Crystal, Space group, Case, Method, Work function [eV]
Heusler Rh2MnGe, Fm-3m, (331) facet, DFT (r2SCAN), 4.37
C2 Ga1 V5, Immm, (011) facet, DFT (r2SCAN), 3.94
Au1 In2 Pd1, P-3m1, (20-21) facet, RPBE, 3.85
Sc3 Te1, Cmcm, (041) facet, DFT (r2SCAN), 3.48
Mg2RuZn3, R-3m, (10-11) surface, DFT (r2SCAN), 3.58
As4 Cd2 Pb1, Pnma, (100) facet, DFT (r2SCAN), 4.74
Al8 Mg1 Pt6, R-3, (11-20) facet, DFT (r2SCAN), 4.11
B2 Ga1 Ir5 Sc2, P4/mbm, (110) facet, DFT (r2SCAN), 4.20
BaAg2Au3, Cmcm, (310) surface, DFT (r2SCAN), 3.38
Al1 Co1 Ni2 Si5, C2/c, "(11-2) facet, no spin", DFT (r2SCAN), 4.91
Sc3Bi2S, P-3m1, (10-12) surface, DFT (r2SCAN), 3.68
FeB-type NdPt, -, (102) facet, DFT (r2SCAN), 3.03